Task: estimate the LDA result for a (001) slab of LaMnSi2 [No. 63] (10.0 Å film) (remark: doubtful: it includes the strain energy of another functional's geometry).
Answer: surface energy 1.71 J/m2

Task: estimate the PET-OMAD-S (machine-learned potential) result for a (11-20) slab of LuScPt2Bi2 [No. 160] (7.0 Å film).
Answer: surface energy 1.10 J/m2

Q: What does PET-OMat-S (machine-learned potential) give for the (11-20) surface of TaNbN2 [P-6m2] (7.3 Å film)?
A: The surface energy is 2.69 J/m2.

Task: estimate the PBE result for a (010) slab of TiIrSi2 [No. 11] (4.0 Å film).
Answer: surface energy 1.54 J/m2

Q: What does SevenNet-0 (machine-learned potential) give for a (001) slab of rock-salt tin arsenide [No. 225] (14.3 Å film)?
A: The surface energy is 0.19 J/m2.

Q: What does LDA give for the (11-20) surface of SrAgAs [P63/mmc] (8.9 Å film)?
A: The surface energy is 1.03 J/m2.

Task: estimate the LDA result for a (11-20) slab of cadmium germanium nitride (CdGeN2) [No. 160] (6.7 Å film) (remark: doubtful: it includes the strain energy of another functional's geometry).
Answer: surface energy 0.92 J/m2

Task: estimate the PET-MAD-S 1.6 (machine-learned potential) result for a (100) slab of orthorhombic nickel germanide (8.0 Å film).
Answer: surface energy 1.89 J/m2

Q: What does r2SCAN give for a (11-20) slab of Pb3C2Ge [No. 156] (4.0 Å film) (remark: doubtful: it includes the strain energy of another functional's geometry)?
A: The surface energy is 0.58 J/m2.

Task: estimate the SevenNet-0 (machine-learned potential) result for the (001) surface of HfGeO4 [I41/a] (10.4 Å film).
Answer: surface energy 0.92 J/m2

Task: estimate the PET-OMat-S+D3(BJ) (machine-learned potential) result for a (11-20) slab of silver bismuth sulfide (AgBiS2) [No. 166] (4.1 Å film).
Answer: surface energy 0.31 J/m2

Q: What does r2SCAN give for a (110) slab of zinc-blende aluminum nitride (9.3 Å film)?
A: The surface energy is 2.54 J/m2.

Q: What does optB88-vdW give for a (010) slab of HfTiSi4 [No. 38] (5.4 Å film) (remark: doubtful: it includes the strain energy of another functional's geometry)?
A: The surface energy is 2.17 J/m2.

Q: What does PBEsol give for the (11-20) surface of hcp Y [P63/mmc] (7.2 Å film)?
A: The surface energy is 1.09 J/m2.

Task: estimate the PET-OMAD-S (machine-learned potential) result for a (0001) slab of Tl3Pb [No. 194] (8.4 Å film).
Answer: surface energy 0.28 J/m2

When Sn (I41/amd) is measured, the mean surface energy is 0.685 J/m² (solid-vapour, at the melting point).
Q: What does LDA give for the (110) surface of β-Sn [I41/amd] (4.1 Å film) (remark: doubtful: it includes the strain energy of another functional's geometry)?
A: The surface energy is 0.64 J/m2.

Task: estimate the SevenNet-0+D3(BJ) (machine-learned potential) result for a (010) slab of In2AlAs2Sb [No. 44] (8.7 Å film).
Answer: surface energy 0.61 J/m2

Q: What does PBE give for a (0001) slab of FeCo2 [No. 164] (12.3 Å film)?
A: The surface energy is 2.25 J/m2.

Task: estimate the PET-MAD-S 1.6 (machine-learned potential) result for a (110) slab of cesium hexafluorosilicate (Cs2SiF6) [No. 225] (12.5 Å film).
Answer: surface energy 0.21 J/m2

Task: estimate the PBEsol result for a (001) slab of orthorhombic chromium monoboride (10.1 Å film) (remark: doubtful).
Answer: surface energy 4.39 J/m2

Q: What does EAM (force field) give for a (110) slab of TiAu4 [No. 87] (13.7 Å film)?
A: The surface energy is 1.16 J/m2.

Q: What does PBE give for a (010) slab of lithium cuprate (Li2CuO2) [No. 71] (3.7 Å film)?
A: The surface energy is 0.73 J/m2.

Task: estimate the LDA result for a (100) slab of Mg5ZnO6 [No. 12] (12.8 Å film) (remark: doubtful: it includes the strain energy of another functional's geometry).
Answer: surface energy 1.24 J/m2

Task: estimate the WC result for a (110) slab of TaNb3 [No. 225] (6.9 Å film) (remark: doubtful: it includes the strain energy of another functional's geometry).
Answer: surface energy 2.37 J/m2